First-principles data

gas-phase ligand exchange between SiH3N(CH3)2 and TiCl4 to form SiH2ClN(CH3)2 and TiHCl3 / PW6B95-D3(BJ)//ωB97X-D3(BJ) (remark: not checked against measurements; the saddle lies below the separated products) / activation enthalpy at 298 K (from separated reactants, singlet path) 32.7 kJ/mol
gas-phase formation of WO(PH2)F3 and HF from WOF4 and PH3 by protonolysis / CCSD(T)//ωB97X-D3(BJ) (remark: the same calculation in ωB97M-V missed its lab check on activation energies; its basis overbinds saddles with such heavy atoms, so the barrier is probably too low) / activation enthalpy at 298 K (from separated reactants, singlet path) 114.4 kJ/mol
the gas-phase oxidative addition Rh(EtCp) + CH3CH2I → Rh(C2H5)(EtCp)I / PBE0-D3(BJ)//ωB97X-D3(BJ) (remark: the same calculation in ωB97M-V missed its lab check on activation energies; backside and radical paths weren't searched) / activation enthalpy at 298 K (from separated reactants, triplet path) -66.9 kJ/mol
gas-phase formation of Ta(CH3S)(CH3)2Cl2 and CH4 from Ta(CH3)3Cl2 and CH3SH by protonolysis / CCSD(T)//ωB97X-D3(BJ) (remark: the same calculation in ωB97M-V missed its lab check on activation energies; its basis overbinds saddles with such heavy atoms, so the barrier is probably too low) / activation enthalpy at 298 K (from separated reactants, singlet path) 50.9 kJ/mol
gas-phase ligand exchange MoCp2Cl2 + BH3 → MoHCp2Cl + BH2Cl / ωB97M-V//ωB97X-D3(BJ) (remark: not checked against measurements) / activation enthalpy at 298 K (from separated reactants, singlet path) 44.3 kJ/mol
gas-phase ligand exchange between MoBr4 and SiCl4 to form MoBr3Cl and SiBrCl3 / PW6B95-D3(BJ)//ωB97X-D3(BJ) (remark: not checked against measurements; a lower saddle may exist) / activation enthalpy at 298 K (from separated reactants, triplet path) 100.9 kJ/mol
the gas-phase protolysis SiH3Br + H2 → SiH4 + HBr / r²SCAN-D4//ωB97X-D3(BJ) (remark: the same calculation in ωB97M-V missed its lab check on activation energies) / activation enthalpy at 298 K (from separated reactants, singlet path) 206.9 kJ/mol
protonolysis reaction WBr5 + (CH3)2NNH2 → W(CH3N(CH3)NH)Br4 + HBr in the gas phase / PBE0-D3(BJ)//ωB97X-D3(BJ) (remark: the same calculation in ωB97M-V missed its lab check on activation energies; strong spin-orbit coupling is left out) / activation enthalpy at 298 K (from separated reactants, doublet path) -34.4 kJ/mol
gas-phase ligand exchange TaH3Cp2 + AlCl3 → TaH2Cp2Cl + AlHCl2 / PW6B95-D3(BJ)//ωB97X-D3(BJ) (remark: not checked against measurements; the saddle lies below the separated products) / activation enthalpy at 298 K (from separated reactants, singlet path) -9.0 kJ/mol
gas-phase ligand exchange between BHBr2 and SiH4 to form BH2Br and SiH3Br / PBE0-D3(BJ)//ωB97X-D3(BJ) (remark: not checked against measurements) / activation enthalpy at 298 K (from separated reactants, singlet path) 53.1 kJ/mol
protonolysis reaction AlF3 + CH3C(O)OH → Al(CH3C(O)O)F2 + HF in the gas phase / PBE0-D3(BJ)//ωB97X-D3(BJ) (remark: the same calculation in ωB97M-V missed its lab check on activation energies; the saddle lies below the separated products) / activation enthalpy at 298 K (from separated reactants, singlet path) -57.8 kJ/mol
gas-phase ligand exchange between AlH(C2H5)2 and SiH4 to form AlH2(C2H5) and SiH3CH2CH3 / CCSD(T)//ωB97X-D3(BJ) (remark: not checked against measurements) / activation enthalpy at 298 K (from separated reactants, singlet path) 88.1 kJ/mol
gas-phase formation of Ti(NH2)3I and HI from Ti(NH2)2I2 and NH3 by protonolysis / ωB97M-V//ωB97X-D3(BJ) (remark: this method missed its lab check on activation energies; the saddle lies below the separated products) / activation enthalpy at 298 K (from separated reactants, singlet path) 45.1 kJ/mol
gas-phase abstraction Ir(cod)Cp + H → Ir(cyclo[CH2CH2CHCHCH2CHCHCH])Cp + H2, cod: 1,5-cyclooctadiene / PBE0-D3(BJ)//ωB97X-D3(BJ) (remark: the same calculation in ωB97M-V missed its lab check on activation energies) / activation enthalpy at 298 K (from separated reactants, doublet path) 0.9 kJ/mol
gas-phase silyl group transfer between SiH2I2 and SiH2Cl2 producing SiHCl2SiHI2 and H2 / r²SCAN-D4//ωB97X-D3(BJ) (remark: not checked against measurements) / activation enthalpy at 298 K (from separated reactants, singlet path) 236.2 kJ/mol
the gas-phase oxidative addition Ir(CH2CHCH2)(CO)2 + CH3OH → IrH(CH2CHCH2)(CH3O)(CO)2 / ωB97M-V//ωB97X-D3(BJ) (remark: this method missed its lab check on activation energies) / activation enthalpy at 298 K (from separated reactants, singlet path) 132.5 kJ/mol